We ran r2SCAN meta-GGA on a substitutional nitrogen impurity (N_O) in low-density (5.53 g cm⁻³) amorphous InGaZnO₄ (at an O site originally bonded to Ga at 1.83 Å, Zn at 1.98 Å, In at 2.16 Å, Zn at 2.49 Å, Fermi level at the conduction band minimum, against ½N2 and ½O2) (remark: a learned potential made the glass; not checked against measurements, and a related check on crystals missed; one site in one model) and found that its defect formation energy, q = +1 is 5.84 eV and its defect formation energy, q = -1 is 3.99 eV.
When bis(cyclopentadienyl)ruthenium adsorbed on a full inhibitor layer of acetylacetone (enol) (bound by Hacac → C5H7O2* + ½ H2; 2.7 per nm²), less one molecule per cell, on bare Cu(111) slab (1.48 nm² cell, gas at 10 Pa) is calculated with transition-state theory on optB88-vdW//r2SCAN+rVV10 (remark: not checked against measurements; with estimated vibrations), the lg θeq for molecular adsorption at 250 °C, with no reactions considered is -2.4.
When a C atom (in a molecule with no bond to the surface; bonded to 3 H and C) of intact adsorbed acetic acid on NH₂- and NH-covered beta-phase Si₃N₄(0001) (6.0 and 6.0 per nm², respectively) (coverage 0.67 per nm²) is calculated with r2SCAN ΔSCF on r2SCAN+rVV10 geometries (remark: not checked against measurements), the C 1s CLS vs. the C site with 3 H and one C as bonded neighbors in gas-phase AcOH is -1.90 eV, the initial-state C 1s CLS vs. C with 3 H and one C as nearest neighbors in AcOH vapor is -0.95 eV and the ΔBE_final-state(C 1s) vs. C bonded to 3 H and C in AcOH(g) is -0.95 eV.
We ran r2SCAN+rVV10 on a pseudomorphic W overlayer on Ag(100) (remark: this method missed its lab check on wetting) and found that its ΔEf (ML 1) per atom vs. unstrained bulk metal, negative for wetting is 2.85 eV, its layer 2 addition energy per atom, relative to the equilibrium bulk metal is 0.13 eV, its layer 3 addition energy per atom, relative to the equilibrium bulk metal is 0.71 eV, its Δγ for the first monolayer, bulk-metal reference is 5.49 J/m2, its first-layer binding energy per atom with respect to isolated gas-phase atoms (positive if bound) is 5.50 eV and its energy of the substrate-capped first monolayer relative to the uncapped overlayer, per film atom is -0.85 eV.
We ran harmonic transition-state theory on rev-vdW-DF2 on the reaction Rh(C2H4)(acac)* → Rh(C2H4)* + acac* on Rh(111) (acac: acetylacetonate) (remark: this method missed its lab check on barriers) and found that its log₁₀ of the forward rate constant kf (s⁻¹) at 200 °C is 10.1, its log₁₀ of the forward rate constant kf (s⁻¹) at 300 °C is 10.6, its log₁₀ of the forward rate constant kf (s⁻¹) at 400 °C is 11.0 and its log10(k_rev/s⁻¹) at 300 °C, per site at unit coverages is 10.6.
When HNMe2 adsorbed on fluorinated bixbyite Y2O3(111), with 3.1 bridging F per nm² (coverage 0.52 per nm², intact) is calculated with r2SCAN+rVV10, the surface distortion energy is 0.08 eV, the adsorbate preparation energy is 0.02 eV, the interaction energy between the deformed adsorbate and the deformed surface is -1.36 eV and the non-local van der Waals contribution to the adsorption energy is -0.27 eV.
We ran HSE06 (partly with r2SCAN force constants) + T-matrix and Boltzmann transport on Cd_{Si} in beta-carborundum (charge +1, 3 unpaired electrons, no free-carrier scattering, 1e20 defects/cm³) (remark: the same calculation in r2SCAN missed its lab check on dopants that give free carriers; the defect's scattering is probably a little low; leaves out scattering by the defect's spin or reorientation; may not be converged in the phonon mesh; from a small supercell, whose images affect the defect strongly) and found that its κ_lat(200 K) is 249 W m-1 K-1, its κ_lat(400 K) is 164 W m-1 K-1 and its κ_lat(600 K) is 123 W m-1 K-1.
When an In atom (in C2H6In; bonded to 2 C, and to 4 Mo of the surface) of the adsorbed product of the step InMe3 → InMe2* + Me* on Mo(110) (clean surface) (coverage 0.89 per nm²) is calculated with RPBE ΔSCF on r2SCAN+rVV10 geometries (remark: not checked against measurements; the product may have lower forms), the core-level In 3d5/2 binding-energy shift (relative to In bonded to 3 C in gaseous InMe3, after adding the adsorbate-free surface's work function) is -2.18 eV.
When a free-standing (100) film of 8 cation layers cut from polar orthorhombic (Pmn21) HfO2 (indexed on a 3.4 × 5.1 × 3.8 Å cell, bare) is calculated with one-shot HSE06 on r2SCAN+rVV10 orbitals and geometries (remark: not checked against measurements; the k-mesh can miss a band edge), the electron affinity from the bulk CBM, averaged over both surfaces is 1.00 eV.
When the etch step (*Si)SiF3 → *SiF + SiF2(g) (SiF2 leaving; once the site has reacted with 2 F2) on (110) surface of silicon with every outermost atom terminated by a single fluorine atom (1.25 nm² cell) is calculated with r2SCAN+rVV10 (remark: its k-points omit Γ, so the gap may be too wide; may include the relief of strain in an etched pit), the calculated E_LUMO − E_HOMO of the reacted thin slab (surface states counted, any gas product removed) is 2.00 eV.
When the reaction IrCp(CO)* → Ir(CO)* + (Cp)* on Al/Ir-terminated IrAl(110) is calculated with RPBE//rev-vdW-DF2 (remark: this method puts whole depositions too far uphill), the reaction energy with each species adsorbed separately is 0.67 eV.
We ran r2SCAN-D4/SMD//B3LYP-D4 on the aqueous cleavage of the Si-N bond of SiF-NH at a corner of the cage Si4(NH)6, whose other corners bear H (a cluster model of silicon nitride) by water (helped by H3PO4) (3 further explicit waters, etchant at 1 mol/L, associative path) (remark: this method missed its lab check) and found that its Gibbs free energy of the product complex relative to the separated reactants at 25 °C is -131.6 kJ/mol.